Computed values

[ωB97X-D3(BJ)] In(CH3)3 + GeH2 → In(GeH2CH3)(CH3)2 (insertion, gas phase): length of the first reactant's indium–carbon bond undergoing reaction = 2.15 Å, MBO of the reacting In–C bond in reactant 1 = 1.03, Hirshfeld partial charge on the In atom of the first reactant = 0.60 e
[transition-state theory on r2SCAN+rVV10] Ge(001)-(2×1):H surface, apart from the reacting sites, reaction SiH3Cl(g) → SiH3* + Cl* (dissociative adsorption; SiH3 goes to the Ge atom and Cl to the Sn atom) at neighbouring atoms of two dimers in one row (bare Ge and bare Sn), slab model with a 2.56 nm² lateral cell (remark: this method missed its lab check on barriers): log10 of the gas-surface reaction rate in s⁻¹ per free site at a reactant gas pressure of 1 Torr and 300 °C = 1.0, log10 of the gas-surface reaction rate in s⁻¹ per free site at a reactant gas pressure of 1 Torr and 400 °C = 1.1, log10 of the gas-surface reaction rate in s⁻¹ per free site at a reactant gas pressure of 1 Torr and 500 °C = 1.3, log10(k/s⁻¹) from the adsorbed state at 300 °C = 7.8, log10(k/s⁻¹) from the adsorbed state at 400 °C = 8.4, log10(k/s⁻¹) from the adsorbed state at 500 °C = 8.9
[hybrid DFT (HSE06)] V_N defect in the interface region of Al2O3 on Al0.25Ga0.75N(0001), depth 1.5 Å in Al0.25Ga0.75N from interface 1 (Ga-polar (0001) Al0.25Ga0.75N/Al2O3), site with 1 Al and 3 Ga neighbours (remark: one site in one model; the defect moves or rebonds away from this site; a lower state of another sort isn't counted; not converged with the cell's size; this method missed its lab check): effective electron correlation energy, U_eff, of the defect in charge state +2 = -0.10 eV
[DFT (PBEsol)] GaAs(110) surface with each top-layer Ga capped by one OH and each top-layer As by one H, band of the Ga-O stretch of OH bonded to Ga (4 modes per cell) at the reacting site before the step O-H* + SiMe3(NMe2) → O-SiMe3* + HNMe2, computational cell 1.4 nm² in area: harmonic freq. (intensity-weighted avg.) = 614 cm-1
[r2SCAN+rVV10 on rev-vdW-DF2 geometries] clean Ag(111) single-crystal surface, ordered monolayer of the phosphonic acid C12H24F3O3P (R-PO(OH)2 → RPO3H* + ½ H2, R = 12,12,12-trifluorododecyl), 4.63 molecules/nm², 1 per cell (remark: not checked against measurements): reaction energy per molecule relative to the uncoated surface and gas-phase molecules (negative = favorable) = -2.39 eV, bare-surface work function Φ_0 = 4.53 eV
[r2SCAN with half a core hole] a-InZnO (In:Zn = 5:1), O atom (neighbours Zn at 1.95 Å (which has 4 O), In at 2.06 Å (5 O), In at 2.13 Å (6 O)), no defects, quench #2, broadening = 1 eV, energy calibrated to expt. ZnO peak (remark: such values missed their lab check; a learned potential made the glass): oxygen K-edge XAS onset (0.25 Mb cross-section threshold) = 530.95 eV, center of mass of the O K-edge XAS spectrum between 528 and 548 eV = 538.55 eV, photon energy of the 1st of 4 absorption maxima at the oxygen K edge = 532.4 eV, position of the 2nd of 4 oxygen K-edge absorption peaks = 534.7 eV, position of the 3rd of 4 oxygen K-edge X-ray absorption peaks = 538.2 eV, O K-edge XAS peak position (4th of 4 peaks) = 542.2 eV
[PBEsol at r2SCAN's lattice] 4H-SiC (space group P63mc), N on C's site next to P on Si's site, 4H polytype, charge 0, Cs symmetry: average distance between the defect P atom and 3 neighboring C atoms = 1.801 Å, average distance between the defect N atom and 3 neighboring Si atoms = 1.789 Å
[hybrid DFT (HSE06)] wurtzite BeO (space group P63mc), interstitial Ag (remark: a lower state may be missing; the guest may have taken a host atom's site; the carriers may be the host's own; a further charge may be stable; this method missed its lab check): lowest stable net charge = -1 e
[DFT (PBEsol)] alpha-cristobalite SiO2 (101) surface carrying 4.9 × 10¹⁴ single silanols/cm², band of the Si-H stretch of SiH bonded to two N and O (one mode per cell) at the reacting site after the step Hf-O-H* + SiH(NMe2)3 → Hf-O-SiH(NMe2)2* + HNMe2 (earlier: HfCl4 binds at O-H and loses Cl as HCl, then H2O replaces the grafted group's Cl with OH, releasing HCl (three times)), computational cell 1.6 nm² in area (remark: not checked against measurements; the product may have lower forms; rough, from few k-points): integrated IR absorption intensity per cell, summed over both in-plane polarisations = 42 km/mol
[r2SCAN+rVV10] bare tetragonal W2N(001), of the β-Mo2N type, etch step *W + *NH2 + HF(g) → *W-F + NH3(g) (HF turning NH2 into NH3; once the site has reacted with 2 HF), periodic surface cell, 1.46 nm² in area (remark: the surface is metastable, as it has a lower form): Bader charge on the reacting N atom in the transition state = -1.34 e, Bader charge on the reacting F atom in the transition state = -0.76 e, Bader charge on the reacting H atom in the transition state = 0.66 e
[r2SCAN+rVV10] AlN(10-10) surface with each top-layer Al capped by one NH2 and each top-layer N by one H, band of the bend of NH bonded to Al and Hf (mixed with the antisymmetric Hf-N stretch of NH2 bonded to Hf; the lower in wavenumber of 2 such; one mode per cell) at the reacting site after the step N-H* + N-Hf(NH2)3* → (N)2Hf(NH2)2* + NH3 (earlier: HfCl4 binds at N-H and loses Cl as HCl, then NH3 replaces the grafted group's Cl with NH2, releasing HCl (three times)), computational cell 0.9 nm² in area (remark: the product may have lower forms): relative weight of the specified vibration in the band = 45 %
[r2SCAN ΔSCF on r2SCAN+rVV10 geometries] bare Si0.5Ge0.5(100), with buckled dimers (p(2×2)), C atom (in C4H10AlO; bonded to 3 H and C; one of 2 alike) of reacted AlMe2(OiPr) (split into C4H10AlO (on Ge and Si) and CH3 (on Si)), coverage 0.82 per nm² (remark: not checked against measurements; one random arrangement of the alloy; other products may be lower): C 1s XPS chemical shift vs. C bonded to 3 H and one C in gaseous Me2Al(OiPr) = 0.07 eV, initial-state part of the C 1s shift (relative to C bonded to 3 H and C in gaseous AlMe2(OiPr)) = 1.62 eV, screening contribution to the C 1s CLS vs. C bonded to 3 H and C in gas-phase Me2AlOiPr = -1.55 eV
[PBEsol on r2SCAN+rVV10 geometries] orthorhombic (Pca2_1) Hf0.5Zr0.5O2(001) ferroelectric capacitor with W(110) electrodes at zero bias, 8 cation planes thick, ordered alloy, bcc W strained to fit the film, abrupt single-domain model, polarization counted from cubic fluorite, with Sr in place of all the outermost cations and 1 O removed for each outermost cation at its top interface, polarized toward the top interface (remark: the same calculation in HSE06 missed its lab check; the film became distorted at an interface): Φ_n (P pointing away from the interface) = 1.61 eV, n-type Schottky barrier with polarisation pointing towards the interface = 2.29 eV, E_F − E_V at the interface that the polarisation points away from = 2.47 eV, p-type Schottky barrier with polarisation pointing towards the interface = 1.79 eV
[r2SCAN+rVV10] t-HfO2 (P42/nmc) doped with N and H at 1.56% and 1.56% of the anion positions, respectively, variable-cell relaxation to zero stress, Hf32O62NH supercell: mean q_B(Hf) = 2.73 e, mean q_B(O) = -1.37 e, mean q_B(N) = -1.76 e, mean q_B(H) = -0.63 e
[r2SCAN on r2SCAN+rVV10 geometries] 2H-WS2 (P63/mmc) with Os on 4.17% of the W sites (7.7×10²⁰ cm⁻³), bulk layered crystal, periodic array of neutral dopants, at the undoped r2SCAN+rVV10 lattice, site symmetry mm2, no spin-orbit coupling (remark: not checked against measurements; the valence band edge is ill-defined): calculated average in-gap impurity band energy relative to the VBM = 0.35 eV, calculated lower edge of the in-gap impurity band relative to the VBM = 0.22 eV, calculated highest energy of the in-gap dopant band relative to the VB edge = 0.43 eV, occupancy of the in-gap impurity band = 100 %, Os character of the in-gap impurity band = 25 %, combined contribution of the sites adjacent to the Os dopant to the in-gap defect band = 12 %
[harmonic transition-state theory on optB88-vdW//rev-vdW-DF2] CHC(O)O* → CC(O)O* + H* on Rh(100) (remark: the same calculation in rev-vdW-DF2 missed its lab check on barriers): decadic logarithm of the forward rate coefficient in s⁻¹ at 200 °C = 5.8, decadic logarithm of the forward rate coefficient in s⁻¹ at 300 °C = 7.2, decadic logarithm of the forward rate coefficient in s⁻¹ at 400 °C = 8.1, 300 °C reverse rate constant per site at unit coverages, log10(k/s⁻¹) = 6.8